crystal & symmetry & case & method & remark & theoretical E_gap [eV] & experiment \\
\hline
Ba3PtO4 & I4/mmm & - & DD-r2SCANH & - & 3.46 & - \\
SrCaAu2Ga2 & P-3m1 & +1.5% uniaxial strain along [1-100] & HSE06 & - & 0.00 & - \\
Y3GaAlN5 & R3m & - & PBEsol0+SOC & - & 3.26 & - \\
1T-PtS2 & P-3m1 & +0.75% shear strain between [1-100] and [0001] & GFN1-xTB (tight binding) & - & 0.00 & unstrained PtS2 (P-3m1): band gap 0.95 eV (layer-type structure) \\
Sc2GaN3 & I4/mmm & - & PBEsol & - & 0.34 & - \\
NbIrSn & F-43m & +0.8% biaxial strain in the (001) plane & SCAN & - & 0.89 & - \\
TaNb3N4O4 & P1 & - & r2SCAN & - & 2.04 & - \\
Ta4N3 & I4/mmm & +2.4% uniaxial strain along [001], other dimensions held & r2SCAN & - & 0.00 & - \\
Mg2BiAsP2 & P1 & - & WC & - & 0.74 & - \\
In3GaSe2S2 & R3m & at 1.5 GPa & r2SCAN+rVV10 & - & 1.09 & - \\
ordered MgS0.5Te0.5 & R3m & - & HSE06 & - & 2.33 & - \\
GaBrI2 & C2/m & at 3 GPa & HSE06+D3 & - & 3.30 & - \\
TiPtSi & P63mc & on the lattice of TiCoSi & AM05 & - & 0.00 & - \\
ordered Ge0.5Si0.5O2 & Cmmm & +0.8% biaxial strain in the (010) plane & MN12-SX & - & 5.00 & - \\
CaAs2O6 & C2/m & - & optB86b-vdW & - & 2.46 & - \\
CaPdBi2O6 & R3 & - & LDA & - & 0.99 & - \\
ordered SnS1.5Se0.5 & P-3m1 & - & LDA & - & 1.05 & - \\
ScSeF & P63/mmc & - & DD-r2SCANH & - & 2.01 & - \\
FeTaTeSe2 & Pm & - & r2SCAN+D3(BJ) & not the ground state & 0.00 & - \\
YAu & Cmcm & - & r2SCAN+SOC & - & 0.00 & - \\
MgCd2Hg2Te5 & R3m & +2% biaxial strain in the (0001) plane & LDA & - & 0.00 & - \\
Cs3RbAu2P2 & Pm & +3% biaxial strain in the (001) plane & HSE06 & - & 1.46 & - \\
Ga3AlPAs3 & Pmm2 & +1.5% uniaxial strain along [010], other dimensions held & PBEsol & - & 0.79 & - \\
SrLaPdIn & F-43m & - & HSE06 & - & 0.00 & - \\